wz-ZnO with a cation-site Cd concentration of 25% ((0001) film, +2% biaxial strain, one Zn₃₆Cd₁₂O₄₈ SQS) was studied in r²SCAN+rVV10 (remark: not checked against measurements), where its longitudinal sound speed along c at open circuit equals 5.46 km/s.
Be-Ti co-doped wurtzite AlN with 16.7% Be and 16.7% Ti on the cation sites (unstressed, disorder represented by a single Al₃₂Be₈Ti₈N₄₈ quasirandom cell) was studied in HSE06, where its longitudinal sound speed along c at open circuit equals 9.56 km/s.
Within GGA-PBEsol, wz-AlN with a cation-site La concentration of 33.3% ((0001) film, 0% biaxial strain, one Al₃₂La₁₆N₄₈ SQS) (remark: not checked against measurements) is found to have a longitudinal sound speed along c at open circuit of 6.93 km/s.
Within r²SCAN+rVV10, wurtzite-type Al₀.₆₇Sc₀.₃₃N substituted with calcium on 12.5% of the cation sites and compensating nitrogen vacancies on 4.17% of the nitrogen sites (unstressed, disorder represented by a single Al₂₆Sc₁₆Ca₆N₄₆ quasirandom cell) (remark: linear only in small strains) is found to have a longitudinal sound speed along c at open circuit of 8.03 km/s.
Within r²SCAN+rVV10, wurtzite GaN with Lu on 33.3% of the cation sites ((0001) film at 0% biaxial strain, one quasi-random Ga32Lu16N48 cell) (remark: not checked against measurements) is found to have a longitudinal sound speed along c at open circuit of 5.73 km/s.
Within r²SCAN, wurtzite GaN with B on 16.7% of the cation sites ((0001) film at +2% biaxial strain, one quasi-random Ga40B8N48 cell) (remark: not checked against measurements) is found to have a longitudinal sound speed along c at open circuit of 8.44 km/s.
wz-AlN with a cation-site Y concentration of 16.7% ((0001) film, +3% biaxial strain, one Al₄₀Y₈N₄₈ SQS) was studied in GGA-PBEsol (remark: not checked against measurements), where its longitudinal sound speed along c at open circuit equals 8.62 km/s.
wz-Al₀.₆₇Sc₀.₃₃N with a cation-site Y concentration of 2.08% (unstressed, disorder represented by a single Al₃₁Sc₁₆YN₄₈ quasirandom cell) was studied in HSE06, where its longitudinal sound speed along c at open circuit equals 8.69 km/s.
Within HSE06, wz-ZnO with a cation-site Be concentration of 4.17% (unstressed, disorder represented by a single Zn₄₆Be₂O₄₈ quasirandom cell) (remark: not checked against measurements) is found to have a longitudinal sound speed along c at open circuit of 6.56 km/s.
Within r²SCAN, wurtzite-structure AlN with 6.25% cation-site occupancy by silicon and 2.08% charge-compensating metal-site vacancies ((0001) film, -1% biaxial strain, one Al₄₄Si₃N₄₈ SQS) (remark: not checked against measurements) is found to have a longitudinal sound speed along c at open circuit of 11.31 km/s.
Within LDA, wz-AlN with Y on 25% of all cation sites, ordered into alternate cation layers along c (Al₃₆Y₁₂N₄₈ supercell, cell shape and volume relaxed to zero stress) is found to have a longitudinal sound speed along c at open circuit of 8.58 km/s.
Ca-Ge co-doped wurtzite AlN with 25% Ca and 25% Ge on the cation sites (unstressed, disorder represented by a single Al₂₄Ca₁₂Ge₁₂N₄₈ quasirandom cell) was studied in GGA-PBEsol, where its longitudinal sound speed along c at open circuit equals 8.13 km/s.